When LiMoN₂ (R3m) (+2% biaxial strain in (101̄0), no Poisson relaxation) is calculated with SevenNet-l3i5 (machine-learned potential), the E_strain is 6.539 meV atom⁻¹ and the average in-plane stress (σxx + σyy)/2 (tensile > 0) is 5.139 GPa.

We ran DFT-PBEsol on BaSrTi2O6 (Fm-3m) and found that its cell volume per atom is 12.2 Å³/atom.

When AgInBi2 (P-6m2) is calculated with DFT (LDA), the cell volume per atom is 27.2 Å³/atom.

When 2H-WTe₂ is calculated with r2SCAN+rVV10, the cell volume per atom is 25.7 Å³/atom.

When δ-SbNi₃ is calculated with DFT (LDA) (remark: doubtful: it includes the strain energy of another functional's geometry), the E_form is -0.19 eV/atom. When it is measured, the formation enthalpy is -75.3 kJ/mol (δ).

We ran DFT-PBEsol on Heusler Ni₂MnSn ((111)-plane biaxial strain: -0.8%) and found that its lattice parameter a is 5.940 angstrom, its D_calc is 9.226 g/cc, its ⟨dNN⟩ is 2.562 angstrom, its minimum distance from Sn to its nearest neighbors is 2.567 angstrom, its longest Sn bond length in the first coordination shell is 2.586 angstrom and its relative change in the (111) interplanar spacing is 0.599 %. As measured, unstrained Ni2MnSn (D0_3, Fm-3m) has a = 6.045 Å.

When a sheet of SbInSe2Te (+1% biaxial strain in its plane) is calculated with HSE06@PBE (remark: doubtful), the IP is 5.53 eV.

When ScSbO4 (I41/amd) is calculated with DFT (LDA), the cell volume per atom is 12.6 Å³/atom.

We ran DFT-PBE on Sr₂ZrNbO₆ (P4/mmm) (at a pressure of 4 GPa) and found that its lattice parameter a is 4.083 angstrom, its cell parameter along the c axis is 8.185 angstrom, its D_calc is 5.541 g/cc, its ⟨dNN⟩ is 2.199 angstrom, its minimum distance from Sr to its nearest neighbors is 2.881 angstrom and its longest Sr bond length in the first coordination shell is 2.900 angstrom.

We ran DFT-PBEsol on Na2TiCl6 (Fm-3m) (remark: without LO-TO splitting) and found that its maximum zone-center phonon frequency (no LO-TO splitting) is 340 cm^-1.

When ZrMoO₅ (Pm) is calculated with DFT-PBE, the lowest optical phonon frequency at Γ (imaginary shown as negative) is -272.6 cm^-1.

When TaMo₇N₈ (P3m1) is calculated with DFT-PBEsol (remark: doubtful: it includes the strain energy of another functional's geometry), the E_form is -0.70 eV/atom.